{"formula": "Hf3Zr3C4", "sg": "P3m1", "xc": "MACE-MPA-0 (machine-learned potential)", "volume per atom [Å³ per atom]": 15.6}
{"formula": "Bi1 Cs4 F12 Ta1", "sg": "P-3m1", "xc": "PBE", "volume per atom [Å³ per atom]": 24.1}